{"compound": "V5Mo", "space_group": "P-3m1", "system": "ε_biax = +1.2% in the (0001) plane", "method": "HSE06", "calculated band gap [eV]": 0.00}